Simulation summary

| crystal | case | theory | remark | result |
|---|---|---|---|---|
| interstitial O near the interface of SiO2 on Si(111) | 2.8 Å into the Si from interface 1, bonded to 2 Si at charge 0, Fermi level at the VBM of Si, against O2 molecules | r2SCAN | one site in one model; not checked against measurements | formation energy for a defect charge of 0 -3.01 eV |
| SiH3SiH2SiH2 adsorbed on Si-terminated CoSi2(111) precovered with 0.7 iPr-dad per nm² | 1.49 nm² cell, iPr-dad: 1,4-diisopropyl-1,4-diazabutadiene | optB88-vdW//rev-vdW-DF2 | the same calculation in rev-vdW-DF2 missed its lab check on clean surfaces; an adsorbed state may be short-lived | E$_{form}$ using SiH$_4$ gas and H$_2$ gas as references -1.15 eV |
| HfO$_2$/GaAs(110) interface with a nearby oxygen vacancy | 3.2 Å into the amorphous HfO2 from interface 1, the upper (110) face of GaAs against HfO2, at a site bonded to 4 Hf, Fermi level at the VBM of GaAs, against O2 molecules | HSE06 | one site in one model; a lower structure may be missing; not checked against measurements | formation energy for a defect charge of +2 5.46 eV |
| AlH(CH$_3$) on Al/Rh-terminated RhAl(110) in the presence of preadsorbed PF$_3$ (3.0 × 10¹⁴ cm⁻²) | supercell area of 1.01 nm² | rev-vdW-DF2 | this method missed its lab check on clean surfaces; a bond is so stretched that an adsorbate may be little more than its pieces | formation energy from bulk Al and gaseous CH$_4$ -1.30 eV; ΔE$_{ads}$ relative to the clean surface (positive = weaker adsorption) 0.06 eV |